Calculated properties

| formula | space group | theory | remark | formation energy [eV per atom] |
|---|---|---|---|---|
| Ti4ZrN5 | R-3m | PBE | doubtful: it includes the strain energy of another functional's geometry | -1.92 |
| In2B3As5 | Imm2 | PET-OMAD-S (machine-learned potential) | - | 0.14 |
| VW2MoSe8 | P3m1 | LDA | doubtful: it includes the strain energy of another functional's geometry | -0.66 |
| CoPd2Ni3 | C2 | MACE-MPA-0 (machine-learned potential) | - | 0.08 |
| HfNbSiGe | Pmm2 | PBE | - | -0.37 |
| Hg5SSe2Te2 | Imm2 | LDA | - | -0.18 |
| Ru3Co | Imm2 | PBEsol | - | 0.09 |
| TaVN2 | Imm2 | PBEsol | doubtful: it includes the strain energy of another functional's geometry | -1.34 |